First-principles data

When the etch step (*N)SiF3 + HF(g) + NH3(g) → *NH + NH3(g) + SiF4(g) (HF breaking the last Si-N back bond, with NH3 as the proton's relay; once the site has reacted with 2 HF) on non-crystalline Si3N4 with surface concentrations [NH2] = 4.3 nm⁻² and [NH] = 4.3 nm⁻² (surface Si with pre-reaction bonds to F of 1.58, 1.58 and 1.58 Å and to N of 1.67 Å, of which the 1.67 Å one breaks, lateral cell area 1.16 nm²) is calculated with r²SCAN+rVV10 (remark: its edge-sharing tetrahedra may be unusually reactive; one patch of a glass that a learned potential made; one site of one small amorphous model; the surface is metastable, as it has a lower form), the vacuum-referenced energy of the slab's highest occupied state after reaction and desorption of any volatile product is -4.45 eV, the E_LUMO − E_vac of the slab (after the step, any gaseous product desorbed) is -0.77 eV and the post-reaction outward dipole of the simulation cell minus that of the pre-reaction surface (any gas-phase product excluded) is 0.44 e Å.
When the reaction O-H* + O-Al(acac)2* → (O)2Al(acac)* + Hacac (later ligand exchange; following O-H* + Al(acac)3 → O-Al(acac)2* + Hacac; the grafted Al is bonded to one O of the surface) on OH-terminated amorphous SiO2 (4.1 OH nm⁻²) (lateral cell size 1.45 nm²) is calculated with r²SCAN+rVV10 (remark: may be largely strain; one patch of a glass that a learned potential made), the E_HOMO − E_vac of the slab after the reaction step with any gaseous product removed is -6.77 eV, the E_LUMO of the reacted slab vs. vacuum (any gas-phase product removed) is -2.95 eV and the difference in surface-normal dipole per cell, reacted surface without any gaseous product minus the step's starting surface (positive towards the vacuum) is -0.32 e Å.
We ran r²SCAN+rVV10 on the etch step (*Ge)2(*GeH)GeF + F2(g) → (*Ge)2GeF2 + *GeHF (F2 breaking the Ge-Ge dimer bond) on Ge(100)-(2×1), with one H on each dimer atom (1.28 nm² cell) (remark: its k-points omit Γ, so the gap may be too wide) and found that its position of the slab's highest filled level prior to reaction, with the vacuum level set to zero is -5.22 eV, its vacuum-referenced lowest unoccupied eigenvalue of the slab prior to the step is -3.83 eV, its vacuum-referenced energy of the slab's highest occupied state after reaction and desorption of any volatile product is -5.33 eV and its E_LUMO − E_vac of the slab (after the step, any gaseous product desorbed) is -3.86 eV.
We ran r²SCAN+rVV10 on the etch step (*Ge)(*GeH)(*Si)SiH + H2O2(g) → (*GeH)(*Si)SiH(OH) + *Ge(OH) (H2O2 breaking the Si-Ge back bond) on (2×1) Si0.5Ge0.5(100) with one hydrogen atom chemisorbed on each atom of the surface dimers (initial d(Si–H) = 1.49 Å, d(Si–Si) = 2.36 Å, d(Si–Ge) = 2.40 and 2.45 Å at the reacting Si, 2.40 Å bond cleaved, 1.22 nm² supercell) (remark: its k-points omit Γ, so the gap may be too wide; one random arrangement of the alloy) and found that its position of the slab's highest filled level prior to reaction, with the vacuum level set to zero is -5.06 eV, its vacuum-referenced lowest unoccupied eigenvalue of the slab prior to the step is -3.38 eV, its vacuum-referenced energy of the slab's highest occupied state after reaction and desorption of any volatile product is -4.96 eV and its E_LUMO − E_vac of the slab (after the step, any gaseous product desorbed) is -3.14 eV.
When the etch step (*Si)2(*SiF)SiF + CF3(g) → (*Si)2SiF(CF3) + *SiF• (CF3• breaking the Si-Si dimer bond) on fluorine-passivated Si(100)-2×1 surface with one fluorine atom on each dimer atom (1.18 nm² slab model) is calculated with r²SCAN+rVV10 (remark: its k-points omit Γ, so the gap may be too wide), the position of the slab's highest filled level prior to reaction, with the vacuum level set to zero is -6.77 eV and the vacuum-referenced lowest unoccupied eigenvalue of the slab prior to the step is -5.34 eV.